Computed values

r²SCAN+rVV10 gives a rutile TiO₂/HfO₂ (101) superlattice (alternating 1 and 1 cation planes, zero stress, space group Pc) (remark: not checked against measurements) a share of O in the valence band edge of 0.99, a share of Ti in the conduction band edge of 0.87, a share of O in the conduction band edge of 0.07 and a share of Hf in the conduction band edge of 0.06.